Simulation summary

Within HSE06 with spin–orbit coupling, n-type conduction in monoclinic ordered CdSnAs1.5P0.5 in C2 is found to have an absolute Seebeck coefficient S(T = 900 K) at doping level N = 1e+18 cm⁻³ of -238 μV K⁻¹ and an absolute Seebeck coefficient S(T = 900 K) at doping level N = 1e+19 cm⁻³ of -115 μV K⁻¹.
monoclinic La4CuO7 in C2/m was studied in r²SCAN, where its phonon free energy at 50 K equals 49 meV atom⁻¹, its phonon free energy at 100 K equals 47 meV atom⁻¹, its phonon free energy at 200 K equals 35 meV atom⁻¹, its phonon free energy at 298 K equals 13 meV atom⁻¹, its phonon free energy at 600 K equals -92 meV atom⁻¹ and its phonon free energy at 1000 K equals -289 meV atom⁻¹.
Within r²SCAN, orthorhombic Li2BeCl4 in Pnma is found to have a wavenumber of the highest-lying longitudinal polar phonon of 641 1/cm.
Within r2SCAN+rVV10, monoclinic Hg3Se2S in Cc is found to have a shortest Hg–S distance of 2.55 Å and a shortest Hg–Se distance of 2.65 Å.
Within r²SCAN, orthorhombic potassium pentazolate in Pnma is found to have a phonon free energy at 50 K of 108 meV atom⁻¹, a phonon free energy at 100 K of 105 meV atom⁻¹, a phonon free energy at 200 K of 91 meV atom⁻¹, a phonon free energy at 298 K of 70 meV atom⁻¹, a phonon free energy at 600 K of -20 meV atom⁻¹ and a phonon free energy at 1000 K of -187 meV atom⁻¹.
orthorhombic La3IrO7 in Cmcm was studied in PBEsol+U (remark: has imaginary modes), where its optical dielectric constant equals 7.43, its refractive index (RI) equals 2.73, its birefringence equals 0.193, its below-gap reflectance equals 0.214, its αel equals 25.4 Å³ per formula unit and its wavenumber of the highest-lying longitudinal polar phonon equals 637 1/cm.
Hole carriers in zinc blende ZnO was studied in HSE06 with spin–orbit coupling, where its absolute Seebeck coefficient S(T = 300 K) at doping level N = 1e+18 cm⁻³ equals 665 μV K⁻¹, its absolute Seebeck coefficient S(T = 300 K) at doping level N = 1e+19 cm⁻³ equals 467 μV K⁻¹, its absolute Seebeck coefficient S(T = 300 K) at doping level N = 1e+20 cm⁻³ equals 273 μV K⁻¹ and its absolute Seebeck coefficient S(T = 300 K) at doping level N = 1e+21 cm⁻³ equals 105 μV K⁻¹.
Within r²SCAN, monoclinic zinc iodate in P2_1 (at 600 K) is found to have a median mean free path of heat-carrying phonons of 7.2 nm, a median phonon group velocity (heat-carrying modes) of 2.0 km s⁻¹ and a median lifetime of heat-carrying phonons of 3.2 ps.